| compound | space group | method | remark | energy of formation [eV/atom] | measured |
|---|---|---|---|---|---|
| AlCoRhMn | F-43m | HSE06 | doubtful: it includes the strain energy of another functional's geometry | -0.63 | - |
| NiAs-type AlAs | - | r2SCAN+D3(BJ) | doubtful: it includes the strain energy of another functional's geometry | -0.32 | AlAs (zincblende, F-43m): formation enthalpy -0.6027 eV/atom (300 K) |